crystal  symmetry  system  functional  remark  result
orthorhombic Sc2S2Te  Immm  -  evGW0@PBEsol  -  computed bandgap energy 2.2 eV
rhombohedral MnRhF6  R-3  -  DFT (r2SCAN)  not the ground state; without LO-TO splitting  ω_max(Γ) 511 cm-1
cubic TiWMoIr  F-43m  -  DFT-PBEsol  -  electrical resistivity at 300 K 46 μΩ cm
LaHfNi2Ge2  P-3m1  on the lattice of LaTiNi2Ge2  HSEsol+SOC  -  DOS within ~0.2 eV of E_F 0.335 states/eV per atom